Calculated properties

Crystal	Symmetry	Method	Remark	Mixing energy relative to PtNiSi and PtPdSi in the P4/nmm structure [meV/atom]
Pt$_2$NiPdSi$_2$	P$\bar{4}$m2	mBEEF	doubtful: it includes the strain energy of another functional's geometry	15.25